Calculated properties

Calculations on hexagonal TiCoAs (P-62m) with r²SCAN yield a calculated density of 7.49 g/cc, an energy above the lowest-energy combination of other phases of 140 meV per atom, a cohesive energy of 4.81 eV per atom and a density of states at the Fermi level of 0.44 per eV per atom.

With r²SCAN+rVV10, we obtain for rhombohedral Fr3Ra2SbBr4 (R-3m) a calculated density of 6.51 g/cc and an energy above the lowest-energy combination of other phases of 56 meV per atom.

Calculations on monoclinic PdB2S4 (C2/m) with r²SCAN+rVV10 yield a calculated density of 3.24 g/cc, an energy above the lowest-energy combination of other phases of 76 meV per atom and a cohesive energy of 4.60 eV per atom.

With rev-vdW-DF2, we obtain for monoclinic molybdenum(III) bromide (C2/m) a calculated density of 5.27 g/cc and an energy above the lowest-energy combination of other phases of 30 meV per atom. Experimentally, MoBr3 (hexagonal, P63/mcm) has a density of 4.89 g/cm³ (298 K).

Calculations on cubic Cs2MnCl6 (Fm-3m) with GGA-PBE yield a calculated density of 3.04 g/cc, an energy above the lowest-energy combination of other phases of -95 meV per atom and a cohesive energy of 3.06 eV per atom.

With r²SCAN, we obtain for cubic EuBi3 (Pm-3m) a calculated density of 10.36 g/cc, an energy above the lowest-energy combination of other phases of 41 meV per atom, a cohesive energy of 2.76 eV per atom and a density of states at the Fermi level of 0.51 per eV per atom.

With r²SCAN+rVV10, we obtain for trigonal MnTi2S6 (P-3m1) a calculated density of 3.35 g/cc, an energy above the lowest-energy combination of other phases of 0 meV per atom and a cohesive energy of 4.80 eV per atom.

Calculations on tetragonal Sc2Ir5BeB2 (P4/mbm) with r²SCAN yield a calculated density of 14.16 g/cc, an energy above the lowest-energy combination of other phases of -51 meV per atom, a cohesive energy of 6.87 eV per atom and a density of states at the Fermi level of 0.30 per eV per atom.